Calculated properties

Task: estimate the transition-state theory with Eckart tunneling on PW6B95-D3(BJ)//ωB97X-D3(BJ) result for the gas-phase formation of TaBrCl4 and HBr from TaBr2Cl3 and HCl by protonolysis (remark: the same calculation in ωB97M-V missed its lab check on rates).
Answer: log10(k_∞/cm³ molecule⁻¹ s⁻¹) at 100 °C -15.9, log10(k_∞/cm³ molecule⁻¹ s⁻¹) at 200 °C -15.4, log10(k_∞/cm³ molecule⁻¹ s⁻¹) at 300 °C -15.0 and log10(k_∞/cm³ molecule⁻¹ s⁻¹) at 400 °C -14.7

Task: estimate the transition-state theory with Eckart tunneling on PW6B95-D3(BJ)//ωB97X-D3(BJ) result for the gas-phase oxidative addition MoCl4 + GeH4 → MoH(GeH3)Cl4 (remark: the same calculation in ωB97M-V missed its lab check on rates; part of the path wasn't followed, so the barrier may be higher; needs a change of spin, so may be far slower; may be far slower at low pressure; a path in another spin may be far faster).
Answer: log10 of the singlet-channel high-pressure limiting rate coefficient in cm³ molecule⁻¹ s⁻¹ at 100 °C -31.2, log10 of the singlet-channel high-pressure limiting rate coefficient in cm³ molecule⁻¹ s⁻¹ at 200 °C -27.4, log10 of the singlet-channel high-pressure limiting rate coefficient in cm³ molecule⁻¹ s⁻¹ at 300 °C -24.9 and log10 of the singlet-channel high-pressure limiting rate coefficient in cm³ molecule⁻¹ s⁻¹ at 400 °C -23.2

Q: What does transition-state theory with Eckart tunneling on PBE0-D3(BJ)//ωB97X-D3(BJ) give for the silylation channel of the gas-phase Mo(CH2CHCH2)4 + SiH4 reaction leading to Mo(CH2CHCH2)3(SiH3) + CH3CHCH2 (remark: not checked against measurements; part of the path wasn't followed, so the barrier may be higher)?
A: The log10(k_∞/cm³ molecule⁻¹ s⁻¹) at 100 °C is -25.0, the log10(k_∞/cm³ molecule⁻¹ s⁻¹) at 200 °C is -22.4, the log10(k_∞/cm³ molecule⁻¹ s⁻¹) at 300 °C is -20.7 and the log10(k_∞/cm³ molecule⁻¹ s⁻¹) at 400 °C is -19.4.

Q: What does transition-state theory with Eckart tunneling on r²SCAN-D4//ωB97X-D3(BJ) (ωB97X-V for some structures) give for the gas-phase formation of Ru(OOH)F4 and HF from RuF5 and H2O2 by protonolysis (remark: the same calculation in ωB97M-V missed its lab check on rates; overstated, as the saddle lies below the reactants)?
A: The log10(k_∞/cm³ molecule⁻¹ s⁻¹) at 100 °C is -17.7, the log10(k_∞/cm³ molecule⁻¹ s⁻¹) at 200 °C is -16.8, the log10(k_∞/cm³ molecule⁻¹ s⁻¹) at 300 °C is -16.1 and the log10(k_∞/cm³ molecule⁻¹ s⁻¹) at 400 °C is -15.6.

Task: estimate the transition-state theory with Eckart tunneling on PBE0-D3(BJ)//ωB97X-D3(BJ) result for the gas-phase reaction MoH2Cp2 + Si(NH2)4 → MoH2(NH2)Cp + Si(NH2)3(cyclo[CHCHCHCHCH]) (second reactant: a molecular model of an amino group; surface modeled: silicon nitride) (remark: not checked against measurements; another of the model's groups binds in the highest saddle, which may lie too low; a lower saddle may exist).
Answer: log10(k_∞/cm³ molecule⁻¹ s⁻¹) at 100 °C -49.0, log10(k_∞/cm³ molecule⁻¹ s⁻¹) at 200 °C -42.0, log10(k_∞/cm³ molecule⁻¹ s⁻¹) at 300 °C -37.4 and log10(k_∞/cm³ molecule⁻¹ s⁻¹) at 400 °C -34.2

Q: What does transition-state theory with Eckart tunneling on PW6B95-D3(BJ)//ωB97X-D3(BJ) give for the gas-phase silylation Ni(dmap)2 + Si2H6 → Ni(SiH3)(dmap) + SiH3OCH(CH2N(CH3)2)(CH3) (dmap: 1-dimethylamino-2-propoxide) (remark: not checked against measurements; part of the path wasn't followed, so the barrier may be higher; needs a change of spin, so may be far slower; another path, which needs no crossing of spins, may set the rate)?
A: The log10 k_HPL (triplet pathway, T = 100 °C, k in cm³/molecule/s) is -16.9, the log10 k_HPL (triplet pathway, T = 200 °C, k in cm³/molecule/s) is -16.5, the log10 k_HPL (triplet pathway, T = 300 °C, k in cm³/molecule/s) is -16.2 and the log10 k_HPL (triplet pathway, T = 400 °C, k in cm³/molecule/s) is -15.9.

Task: estimate the transition-state theory with Eckart tunneling on ωB97M-V//ωB97X-D3(BJ) result for the gas-phase formation of TaF2I3 and HF from TaF3I2 and HI by protonolysis (remark: this method missed its lab check on rates).
Answer: log10(k_∞/cm³ molecule⁻¹ s⁻¹) at 100 °C -20.6, log10(k_∞/cm³ molecule⁻¹ s⁻¹) at 200 °C -19.2, log10(k_∞/cm³ molecule⁻¹ s⁻¹) at 300 °C -18.3 and log10(k_∞/cm³ molecule⁻¹ s⁻¹) at 400 °C -17.6

Q: What does transition-state theory with Eckart tunneling on PBE0-D3(BJ)//ωB97X-D3(BJ) give for the gas-phase reaction MoO2(acac)2 + cyclo[NHSiH2NHSiH2] → MoO(cyclo[NSiH2NHSiH2])(acac)2(OH) (second reactant: a molecular model of a silazane ring of two Si; surface modeled: silicon nitride; acac: acetylacetonate) (remark: not checked against measurements; a structure keeps a stray imaginary mode)?
A: The log10(k_∞/cm³ molecule⁻¹ s⁻¹) at 100 °C is -32.4, the log10(k_∞/cm³ molecule⁻¹ s⁻¹) at 200 °C is -29.2, the log10(k_∞/cm³ molecule⁻¹ s⁻¹) at 300 °C is -27.0 and the log10(k_∞/cm³ molecule⁻¹ s⁻¹) at 400 °C is -25.4.

Task: estimate the transition-state theory with Eckart tunneling on r²SCAN-D4//ωB97X-D3(BJ) result for the gas-phase ligand exchange Ti(CH3)2CpCl + Al(CH3)3 → Ti(CH3)3Cp + Al(CH3)2Cl (remark: not checked against measurements; overstated, as the saddle lies below the reactants).
Answer: log10(k_∞/cm³ molecule⁻¹ s⁻¹) at 100 °C -13.5, log10(k_∞/cm³ molecule⁻¹ s⁻¹) at 200 °C -13.5, log10(k_∞/cm³ molecule⁻¹ s⁻¹) at 300 °C -13.8 and log10(k_∞/cm³ molecule⁻¹ s⁻¹) at 400 °C -14.1

Task: estimate the transition-state theory with Eckart tunneling on PBE0-D3(BJ)//ωB97X-D3(BJ) result for gas-phase protolytic ligand exchange between PtF6 and (CH3)2NNH2 forming Pt(CH3N(CH3)NH)F5 and HF (remark: the same calculation in ωB97M-V missed its lab check on rates; in ωB97M-V at 300 °C it's limited by collisions, so only an upper bound; one step's saddle wasn't found in DFT; needs a change of spin, so may be far slower; overstated, as the saddle lies below the reactants; a path in another spin may be far faster; strong spin-orbit coupling is left out).
Answer: log10 of the singlet-channel high-pressure limiting rate coefficient in cm³ molecule⁻¹ s⁻¹ at 100 °C -9.5, log10 of the singlet-channel high-pressure limiting rate coefficient in cm³ molecule⁻¹ s⁻¹ at 200 °C -9.5, log10 of the singlet-channel high-pressure limiting rate coefficient in cm³ molecule⁻¹ s⁻¹ at 300 °C -9.4 and log10 of the singlet-channel high-pressure limiting rate coefficient in cm³ molecule⁻¹ s⁻¹ at 400 °C -9.4

Task: estimate the transition-state theory with Eckart tunneling on PBE0-D3(BJ)//ωB97X-D3(BJ) result for the gas-phase abstraction Ir(EtCp)(CO)2 + OH → Ir(cyclo[C(CHCH3)CHCHCHCH])(CO)2 + H2O (remark: not checked against measurements; overstated, as the saddle lies below the reactants).
Answer: log10(k_∞/cm³ molecule⁻¹ s⁻¹) at 100 °C -9.8, log10(k_∞/cm³ molecule⁻¹ s⁻¹) at 200 °C -10.4, log10(k_∞/cm³ molecule⁻¹ s⁻¹) at 300 °C -10.9 and log10(k_∞/cm³ molecule⁻¹ s⁻¹) at 400 °C -11.2

Task: estimate the transition-state theory with Eckart tunneling on ωB97M-V//ωB97X-D3(BJ) result for the bimolecular gas-phase exchange Sn(CH3)4 + GeH4 → SnH(CH3)3 + GeH3CH3 (remark: not checked against measurements).
Answer: log10(k_∞/cm³ molecule⁻¹ s⁻¹) at 100 °C -52.9, log10(k_∞/cm³ molecule⁻¹ s⁻¹) at 200 °C -44.4, log10(k_∞/cm³ molecule⁻¹ s⁻¹) at 300 °C -38.8 and log10(k_∞/cm³ molecule⁻¹ s⁻¹) at 400 °C -34.9